Cd3BeSe4 in P-43m, Br on Se's site, in the growth that favours it most by r2SCAN+rVV10 with HSE06 band edges -> defect formation energy at the valence band maximum (q = +1) -1.01 eV, defect formation energy at the valence band maximum (q = 0) 1.09 eV, defect formation energy at the valence band maximum (q = -1) 3.57 eV
LaRu2Si2 in I4/mmm, neutral Si vacancy, Si-rich by r2SCAN -> defect formation energy without geometry optimisation 4.89 eV, change in total magnetic moment 0.0 μB
ZnO, Ag-Mg pair (Ag_Zn–Mg_Zn) by r2SCAN -> minimum computed energy of the pair at 4.56 Å relative to the pair at its shortest separation (total charge -1) 0.01 eV
(001)-oriented BiS2 surface in C2/m, S termination above Bi and, on the other side, S termination above Bi, S and S by r2SCAN+rVV10 -> mean specific surface energy 0.31 J/m^2, directionally averaged mean tensile surface stress f 0.4 N/m
(0001)-oriented ZrFe6Ge6 surface in P6/mmm, 2 Ge termination above Ge and, on the other side, Ge termination above 3 Fe by r2SCAN -> mean specific surface energy 1.37 J/m^2, directionally averaged mean tensile surface stress f 2.7 N/m
Y2ZnSe4 in Fd-3m, H interstitial defect, at the chemical potential limit most favorable to the defect by r2SCAN+rVV10 with HSE06 band edges -> defect formation energy at the valence band maximum (q = +1) 0.51 eV, defect formation energy at the valence band maximum (q = -1) 2.38 eV
La3AlO6 in Cmc2_1 by r2SCAN with HSE06 band edges -> p-type doping limit above the VBM 1.05 eV
wolframite-type ScTaO4, substitutional Zr impurity at the Sc site by HSE06 -> (+/0) thermodynamic transition level above the valence band edge 5.32 eV, (+/0) thermodynamic transition level below the conduction band edge 0.50 eV, (0/-) thermodynamic transition level above the valence band edge 5.74 eV, (0/-) thermodynamic transition level below the conduction band edge 0.08 eV
CuMg5O6 in C2/m by r2SCAN -> theoretical Eg 1.0 eV
γ-CoV2O6 in P-1, (100) surface, ending in 2 O over O, 2 V and 2 O, from the bulk band edges by HSE06 -> ionization energy 8.7 eV
Pa in I4/mmm, (100) surface, ending in Pa over Pa by r2SCAN -> γ_surf 1.9 J/m^2
α-Al2O3 in R-3c, N on O's site by HSE06 (remark: shallow levels aren't counted) -> min. stable charge state -1 e